{"formula": "(100)-oriented orthorhombic Hf₀.₅Zr₀.₅O₂ on amorphous SiO₂", "case": "Si atom (bonded to 4 O at 1.53 to 1.78 Å; 2.6 Å from the defect's centre; 3.3 Å into the amorphous SiO2 from the interface) at an O vacancy (charge +2; 3.0 Å into the amorphous SiO2 from the interface) in a stack", "xc": "PBEsol ΔSCF on HSE06 geometries", "remark": "atoms' shifts narrowly missed their lab check; one small model of the interface; the alloy is an ordered stand-in; the frozen core made Si's shifts 12% too large in test molecules", "Si 2p binding energy shift with respect to the same atom without the defect [eV]": 1.87, "initial-state part of the defect-induced Si 2p BE shift (same atom, with vs. without the defect) [eV]": 1.91, "screening part of the defect-induced Si 2p core-level shift (same atom, with vs. without the defect) [eV]": -0.04}
{"formula": "HfO₂ on (001)-oriented Si", "case": "Si atom (bonded to 1 O at 1.74 Å and 2 Si at 2.42 to 2.43 Å; 0.0 Å from the defect's centre; 0.1 Å into the Si from the interface) at a Si dangling bond (backed by two Si and one O) (charge -1; 0.1 Å into the Si from the interface) in a stack", "xc": "HSE06 ΔSCF", "remark": "atoms' shifts narrowly missed their lab check; one small model of the interface; the frozen core made Si's shifts 12% too large in test molecules", "Si 2p core-level binding-energy shift ΔE_B from the average peak position inside the pristine silicon [eV]": -0.30}
{"formula": "hexagonal La2O3", "sg": "P-3m1", "case": "N on O's site next to Si on La's site, charge -2, on the O site with 6 La at 2.73 Å, atom: Si with 2 O at 1.76 Å, 1 N at 1.81 Å and 4 La at 3.20 to 3.25 Å, part of the defect", "xc": "r2SCAN ΔSCF", "remark": "such values missed their lab check; the frozen core may make Si's shifts 10 to 20% too large", "ΔE_B(Si 2p) relative to Si_La (q = +1) [eV]": -2.45, "Si 2p BE shift due to initial-state effects, relative to the Si-on-La defect at q = +1 [eV]": -1.59, "final-state contribution to the Si 2p core-level shift relative to Si on the La site in charge state +1 [eV]": -0.86}
{"formula": "HfO₂/SiO₂ on strained Si₀.₇₅Ge₀.₂₅(001) lattice-matched in plane to Si", "case": "Si atom (bonded to 1 O at 1.66 Å and 3 Si at 2.38 to 2.47 Å; 2.0 Å from the defect's centre; 0.4 Å into the Si0.75Ge0.25 from the Si0.75Ge0.25/SiO2 interface at the channel's upper face) at an O vacancy with added F (charge -1; 0.6 Å into the amorphous SiO2 from the Si0.75Ge0.25/SiO2 interface at the channel's upper face) in a stack", "xc": "r2SCAN ΔSCF on HSE06 geometries", "remark": "atoms' shifts narrowly missed their lab check; one small model of the interface; the alloy is an ordered stand-in; the frozen core made Si's shifts 12% too large in test molecules", "Si 2p core-level shift relative to the mean binding energy inside defect-free Si₀.₇₅Ge₀.₂₅ [eV]": 0.59}
{"formula": "Si₄O₅N₂ on (001)-oriented Si", "case": "Si atom (bonded to 2 N at 1.84 to 1.85 Å and 2 Si at 2.35 to 2.54 Å; 1.5 Å from the defect's centre; 1.4 Å into the amorphous Si4O5N2 from the interface) at an N vacancy (charge +1; 1.6 Å into the amorphous Si4O5N2 from the interface) in a stack", "xc": "r2SCAN ΔSCF on HSE06 geometries", "remark": "atoms' shifts narrowly missed their lab check; one small model of the interface; the frozen core made Si's shifts 12% too large in test molecules", "Si 2p binding energy shift with respect to the same atom without the defect [eV]": -0.02}
{"formula": "m-O₂Zr", "case": "Si-Ti pair (Si_Zr–Ti_Zr), charge 0, atom: Si with 4 O at 1.64 to 1.71 Å and 1 Ti at 2.87 Å, part of the defect", "xc": "HSE06 ΔSCF on r2SCAN geometries", "remark": "such values missed their lab check; the frozen core may make Si's shifts 10 to 20% too large", "ΔE_B(Si 2p) relative to Si_Zr (q = 0) [eV]": -0.09}
{"formula": "Si3N4 on Si(001)", "case": "Si atom (bonded to 1 H at 1.56 Å and 3 Si at 2.30 to 2.37 Å; bonded to the added H; 2.7 Å into the Si from the interface) at interstitial H (charge +1; 2.2 Å into the Si from the interface) in a stack", "xc": "PBEsol ΔSCF on HSE06 geometries", "remark": "atoms' shifts narrowly missed their lab check; one small model of the interface; the frozen core made Si's shifts 12% too large in test molecules", "Si 2p binding energy shift with respect to the same atom without the defect [eV]": 0.87, "initial-state part of the defect-induced Si 2p BE shift (same atom, with vs. without the defect) [eV]": 0.79, "screening part of the defect-induced Si 2p core-level shift (same atom, with vs. without the defect) [eV]": 0.08}
{"formula": "monoclinic HfO2(001) on amorphous SiO2", "case": "Si atom (bonded to 5 O at 1.66 to 1.80 Å; 2.6 Å from the defect's centre; 0.5 Å into the amorphous SiO2 from the interface) at an O vacancy (charge +2; 2.0 Å into the amorphous SiO2 from the interface) in a stack", "xc": "HSE06 ΔSCF", "remark": "atoms' shifts narrowly missed their lab check; one small model of the interface; atoms move off their sites; the frozen core made Si's shifts 12% too large in test molecules", "Si 2p binding energy shift with respect to the same atom without the defect [eV]": 0.63}
{"formula": "SiO2 on Si(001)", "case": "Si atom (bonded to 1 O at 1.68 Å and 3 Si at 2.34 to 2.35 Å; 2.0 Å from the defect's centre; 0.7 Å into the Si from the interface) at a regular Si-Si bond with added H (charge +1; 0.1 Å into the Si from the interface) in a stack", "xc": "r2SCAN ΔSCF on HSE06 geometries", "remark": "atoms' shifts narrowly missed their lab check; one small model of the interface; the passivant doesn't stay bonded at the defect; the named bond stays whole, and another breaks; the frozen core made Si's shifts 12% too large in test molecules", "Si 2p binding energy shift with respect to the same atom without the defect [eV]": 0.42}
{"formula": "SiO₂-on-Si₃N₄ structure", "case": "Si atom (bonded to 2 O at 1.65 to 1.66 Å and 2 N at 1.70 to 1.71 Å; 1.6 Å from the defect's centre; 1.3 Å into the amorphous Si3N4 from the interface) at an O vacancy (charge +2; 0.2 Å into the amorphous SiO2 from the interface) in a stack", "xc": "r2SCAN ΔSCF on HSE06 geometries", "remark": "atoms' shifts narrowly missed their lab check; one small model of the interface; the defect has rebonded away from its first site; the frozen core made Si's shifts 12% too large in test molecules; not converged with the cell's size", "Si 2p core-electron binding energy shift (ΔCEBE), zeroed at the interior average of the amorphous Si₃N₄ film without the defect [eV]": 2.17}
{"formula": "SiO₂/4H-SiC(11̄00) stack", "case": "Si atom (bonded to 4 O at 1.59 to 1.65 Å; 3.3 Å from the defect's centre; 2.0 Å into the amorphous SiO2 from the interface) at a Si dangling bond (backed by three C) (charge 0; spin moment 1 μB; 0.4 Å into the 4H-SiC from the interface) in a stack", "xc": "PBEsol ΔSCF on HSE06 geometries", "remark": "atoms' shifts narrowly missed their lab check; one small model of the interface; the mean of any spin-split line; the frozen core made Si's shifts 12% too large in test molecules; includes this model's interface dipole", "E_B(Si 2p) − ⟨E_B⟩(Si 2p inside defect-free 4H-SiC) [eV]": 1.83}
{"formula": "SiO₂ on Si₀.₅Ge₀.₅(001) biaxially strained to the Si lattice constant", "case": "Si atom (bonded to 3 O at 1.62 to 1.65 Å and 1 Si at 2.58 Å; 1.3 Å from the defect's centre; 1.2 Å into the amorphous SiO2 from the interface) at an O vacancy (charge 0; 0.7 Å into the amorphous SiO2 from the interface) in a stack", "xc": "HSE06 ΔSCF", "remark": "atoms' shifts narrowly missed their lab check; one small model of the interface; the alloy is an ordered stand-in; the frozen core made Si's shifts 12% too large in test molecules", "Si 2p binding energy shift with respect to the same atom without the defect [eV]": -0.96}